Calculated properties

At the ωB97M-V//r2SCAN+rVV10 level, Hf(OMe)4 adsorbed on hydroxylated monoclinic HfO2(-111), with 2.3 terminal OH and 2.3 bridging OH per nm² (coverage 0.76 per nm², intact) (remark: not checked against measurements; counts from the monomer, though the vapour can be largely dimers; a bond of the surface opens) shows an adsorption energy (negative if bound) of -4.38 eV. According to optB88-vdW//rev-vdW-DF2, O₂ adsorbed on a (0001) ruthenium surface already carrying 2.5 acetylacetonate groups per square nanometer (1.59 nm² cell, acac: acetylacetonate) (remark: the same calculation in rev-vdW-DF2 missed its lab check on clean surfaces; an adsorbed state may be short-lived) has an adsorption energy E_ads (negative = bound) of -2.63 eV.